Within r2SCAN+rVV10, MgCa2SbAs in Cmc21, #36 (temp. 600 K) is found to have a lattice thermal conductivity κ_L of 1.5 W/mK, a lattice thermal conductivity without isotope scattering of 1.5 W/mK, a polycrystalline lattice thermal conductivity (100 nm grain size) of 1.2 W/mK, a lattice contribution to the thermal diffusivity of 1.0 mm²/s, an isochoric volumetric heat capacity of 1.48 MJ/(m³ K) and a heat-capacity-weighted anharmonic linewidth (% of frequency) of 2.9.
ScAgBaTe3 in Cmcm, #63 (temp. 300 K) was studied in r2SCAN+rVV10, where its lattice thermal conductivity κ_L equals 1.3 W/mK, its lattice thermal conductivity without isotope scattering equals 1.3 W/mK, its polycrystalline lattice thermal conductivity (100 nm grain size) equals 0.97 W/mK, its lattice contribution to the thermal diffusivity equals 0.94 mm²/s, its isochoric volumetric heat capacity equals 1.34 MJ/(m³ K) and its heat-capacity-weighted anharmonic linewidth (% of frequency) equals 3.4.
rhombohedral Al4C3 in R-3m (at 300 K) was studied in DFT-r2SCAN, where its lattice thermal conductivity κ_L equals 28 W/mK, its lattice thermal conductivity without isotope scattering equals 29 W/mK, its polycrystalline lattice thermal conductivity (100 nm grain size) equals 17 W/mK, its lattice contribution to the thermal diffusivity equals 12 mm²/s, its isochoric volumetric heat capacity equals 2.38 MJ/(m³ K) and its heat-capacity-weighted anharmonic linewidth (% of frequency) equals 1.2.
SrTi4P6O24 in R-3, #148 (temp. 300 K) was studied in DFT-r2SCAN, where its lattice thermal conductivity κ_L equals 1.4 W/mK, its lattice thermal conductivity without isotope scattering equals 1.4 W/mK, its polycrystalline lattice thermal conductivity (100 nm grain size) equals 1.4 W/mK, its lattice contribution to the thermal diffusivity equals 0.68 mm²/s, its isochoric volumetric heat capacity equals 2.07 MJ/(m³ K) and its heat-capacity-weighted anharmonic linewidth (% of frequency) equals 4.2.
Within DFT-r2SCAN, CrBe2 in P63/mmc (at 300 K) is found to have a lattice thermal conductivity κ_L of 46 W/mK, a lattice thermal conductivity without isotope scattering of 47 W/mK, a polycrystalline lattice thermal conductivity (100 nm grain size) of 20 W/mK, a lattice contribution to the thermal diffusivity of 15 mm²/s, an isochoric volumetric heat capacity of 3.00 MJ/(m³ K) and a heat-capacity-weighted anharmonic linewidth (% of frequency) of 0.37.
Within r2SCAN+U, NiCrF6 in R-3 (at 300 K) is found to have a lattice thermal conductivity κ_L of 7.7 W/mK, a lattice thermal conductivity without isotope scattering of 7.7 W/mK, a polycrystalline lattice thermal conductivity (100 nm grain size) of 5.7 W/mK, a lattice contribution to the thermal diffusivity of 2.7 mm²/s, an isochoric volumetric heat capacity of 2.87 MJ/(m³ K) and a heat-capacity-weighted anharmonic linewidth (% of frequency) of 2.3.
PrNaTe2 in Fd-3m, #227 (temp. 300 K) was studied in r2SCAN+rVV10, where its lattice thermal conductivity κ_L equals 1.8 W/mK, its lattice thermal conductivity without isotope scattering equals 1.8 W/mK, its polycrystalline lattice thermal conductivity (100 nm grain size) equals 1.1 W/mK, its lattice contribution to the thermal diffusivity equals 1.5 mm²/s, its isochoric volumetric heat capacity equals 1.22 MJ/(m³ K) and its heat-capacity-weighted anharmonic linewidth (% of frequency) equals 2.7.
Within DFT-r2SCAN, KAuI4O12 in C2, #5 (temp. 300 K) is found to have a lattice thermal conductivity κ_L of 0.82 W/mK, a lattice thermal conductivity without isotope scattering of 0.82 W/mK, a polycrystalline lattice thermal conductivity (100 nm grain size) of 0.74 W/mK, a lattice contribution to the thermal diffusivity of 0.41 mm²/s, an isochoric volumetric heat capacity of 1.99 MJ/(m³ K) and a heat-capacity-weighted anharmonic linewidth (% of frequency) of 4.4.
Er(OH)2Cl in P21/m (at 300 K) was studied in r2SCAN+rVV10, where its phonon thermal conductivity along the a axis equals 5.0 W/mK, its b-axis lattice thermal conductivity equals 8.2 W/mK and its lattice part of the thermal conductivity along c equals 3.3 W/mK.
alpha-Fe2O3 (temp. 600 K) was studied in r2SCAN+U, where its phonon thermal conductivity along the a axis equals 6.5 W/mK, its b-axis lattice thermal conductivity equals 6.5 W/mK and its lattice part of the thermal conductivity along c equals 6.9 W/mK.
Within DFT-r2SCAN, ordered Cd0.8Zn0.2O in R3m, #160 (temp. 300 K) is found to have a lattice thermal conductivity κ_L of 6.7 W/mK, a lattice thermal conductivity without isotope scattering of 6.8 W/mK, a polycrystalline lattice thermal conductivity (100 nm grain size) of 5.1 W/mK, a lattice contribution to the thermal diffusivity of 2.9 mm²/s, an isochoric volumetric heat capacity of 2.28 MJ/(m³ K) and a heat-capacity-weighted anharmonic linewidth (% of frequency) of 2.3.
Within r2SCAN+rVV10, PdS2 in C2/m, #12 (temp. 600 K) is found to have a lattice thermal conductivity κ_L of 7.3 W/mK, a lattice thermal conductivity without isotope scattering of 7.4 W/mK, a polycrystalline lattice thermal conductivity (100 nm grain size) of 5.8 W/mK, a lattice contribution to the thermal diffusivity of 3.4 mm²/s, an isochoric volumetric heat capacity of 2.13 MJ/(m³ K) and a heat-capacity-weighted anharmonic linewidth (% of frequency) of 2.5.
CaSr2S3 in Immm, #71 (temp. 600 K) was studied in r2SCAN+rVV10, where its lattice thermal conductivity κ_L equals 4.3 W/mK, its lattice thermal conductivity without isotope scattering equals 4.3 W/mK, its polycrystalline lattice thermal conductivity (100 nm grain size) equals 2.8 W/mK, its lattice contribution to the thermal diffusivity equals 2.7 mm²/s, its isochoric volumetric heat capacity equals 1.58 MJ/(m³ K) and its heat-capacity-weighted anharmonic linewidth (% of frequency) equals 3.1.
Within r2SCAN+rVV10, Ba2YS3 in C2/m (at 300 K) (remark: metallic, and in good metals electrons carry most of the heat; the lattice part leaves out scattering by electrons, so may be too high) is found to have a phonon thermal conductivity along the a axis of 6.5 W/mK, a b-axis lattice thermal conductivity of 5.9 W/mK and a lattice part of the thermal conductivity along c of 6.0 W/mK.
Within r2SCAN+rVV10, PaNaRb2Te4 in P2/m, #10 (temp. 300 K) is found to have a phonon thermal conductivity along the a axis of 0.84 W/mK, a b-axis lattice thermal conductivity of 1.4 W/mK and a lattice part of the thermal conductivity along c of 1.3 W/mK.
Within DFT-r2SCAN, ScLu3O6 in R-3, #148 (temp. 600 K) is found to have a lattice thermal conductivity κ_L of 6.0 W/mK, a lattice thermal conductivity without isotope scattering of 6.0 W/mK, a polycrystalline lattice thermal conductivity (100 nm grain size) of 3.7 W/mK, a lattice contribution to the thermal diffusivity of 2.1 mm²/s, an isochoric volumetric heat capacity of 2.91 MJ/(m³ K) and a heat-capacity-weighted anharmonic linewidth (% of frequency) of 3.2.